Calculated properties

Q: What does DFT (PBEsol) give for MgHgZnS$_{3}$ in P3m1 (-2.4% biaxial strain in the (0001) plane) (remark: doubtful)?
A: The static dielectric constant ε$_{0}$ is 11.

Q: What does PBEsol+D3(BJ) give for CaAl$_{2}$SnO$_{6}$ in R$\bar{3}$ (at 3 GPa)?
A: The calculated direct gap E$_{g}$,dir is 4.151 eV.

Task: estimate the AM05 result for pyrite iridium ditelluride.
Answer: near-Fermi-level density of states (DOS, window half-width ≈ 0.4 eV) 0.672 states/eV per atom

Task: estimate the PET-MAD-S 1.6 (machine-learned potential) result for NaCuS in P4/nmm (+3% biaxial strain in the (001) plane, other dimensions held) (remark: without LO-TO splitting).
Answer: highest optical phonon frequency at Γ 238 1/cm